| Compound | Symmetry | Functional | Result |
|---|---|---|---|
| BaZnF4 | Cmc21, No. 36 | r2SCAN+rVV10 | static k value 11.4 |
| ScTiN | Pmc21, No. 26 | DFT (r2SCAN) | volume 14.1 Å^3/atom |
| Fe10GaB3 | Fm-3m, No. 225 | DFT (r2SCAN) | density 7.31 g/cm3; formation energy with respect to competing phases 103 meV atom⁻¹; cohesive energy 4.95 eV/atom; density of states at the Fermi level 0.41 per eV per atom |
| SrC4H4O6·H2O | P21, No. 4 | r2SCAN+rVV10 | net magnetic moment μ 0.00 μB per atom |